We ran r2SCAN meta-GGA on the (H_i–Ti_Hf) defect complex in orthorhombic HfO2 (Pca2_1, No. 29) (charge +1, C1 symmetry, atom: the defect's H, with 1 O, 1 Ti and 1 Hf as neighbours) and found that its ω_E (stiffest axis, all other atoms clamped) is 3375 1/cm, its Einstein wavenumber along the intermediate principal axis (all other atoms fixed) is 959 1/cm and its Einstein-oscillator wavenumber ν̃_E for one atom vibrating along its axis of smallest force constant in an otherwise rigid lattice is 823 1/cm.

We ran r2SCAN+rVV10 on monolayer AlS (GaSe type) on monolayer PtS2, parallel-stacked, AbC AbbA (atomic planes listed from the bottom, A/B/C for anions, layers strained to share one in-plane unit cell) (remark: not checked against measurements) and found that its interlayer spacing d (between the facing atomic planes) is 3.102 angstrom, its Δφ (electrostatic potential in vacuum, above minus below) is 227.5 mV, its interlayer shear mode frequency in the rigid-layer approximation is 19.6 1/cm, its ω_LBM (rigid layers) is 32.5 1/cm and its Δn_e transferred from the lower to the upper layer is -6.28 ×10¹² cm⁻².

We ran r2SCAN+rVV10 on Na/Y co-substituted wurtzite ZnO with cation-site fractions of 16.7% Na and 16.7% Y (zero pressure, one Zn32Na8Y8O48 SQS, single-domain state) (remark: not checked against measurements) and found that its elastic stiffness constant C11 is 127 GPa, its elastic stiffness constant C12 is 86 GPa, its elastic stiffness constant C13 is 73 GPa, its elastic stiffness constant C33 is 133 GPa and its elastic stiffness constant C44 is 32 GPa.

We ran LAK ΔSCF on r2SCAN geometries on a metal with a share of the trapped electrons at interstitial H (charge -1; with two electrons trapped on metals) in a-InGaZnO (In:Ga:Zn = 1:3:6) (remark: not checked against measurements; a learned potential made the glass; some sites may ionize in a larger cell; most sites include a lasting rearrangement of the glass; most sites are probably less stable than at charge +1) and found that its dispersion (1 s.d.) of indium 3d core-level shifts among the 17 such sites occupied by indium is 0.27 eV and its dispersion (1 s.d.) of zinc 2p core-level shifts among the 29 such sites occupied by zinc is 0.33 eV.